When CaCu₂Al (space group R3̄m) (fixed BaCu₂Al cell) is calculated with SevenNet-l3i5 (machine-learned potential), the bulk modulus K is 26 GPa. We ran WC on Al₅InP₂As₄ (space group P3m1) and found that its effective mass of electrons is 0.32 m0. When unstrained Kr (solid, Fm-3m) is measured, the band gap is 11.62 eV (4.2 K, exciton absorption series limit). When krypton (space group Fm3̄m) (under biaxial strain of +3% in the (111) plane) is calculated with HSE06+D3, the computed electronic band gap is 8.60 eV. We ran LDA on neptunium monosulfide (space group Fm3̄m) (remark: without LO-TO splitting) and found that its maximum zone-center phonon frequency (no LO-TO splitting) is 319 1/cm. When AgPtAu6 (space group I4/mmm) is calculated with MS0, the mean atomic volume is 16.5 Å3/atom. We ran r²SCAN+rVV10 on a sheet of CdPb5O6 (on the lattice of CdSn5O6) and found that its computed electronic band gap is 2.27 eV. When C₇H₃F₂Bi (space group P2₁/m) is calculated with SevenNet-l3i5+D3(BJ) (machine-learned potential), the formation energy from the elements is -0.07 eV per atom. When MgCoPI (space group Pmm2) is calculated with PBEsol (remark: doubtful: it relaxed to a cell whose proportions differ from the given one's by over 8%), the magnetization M is 0.42 μB per atom.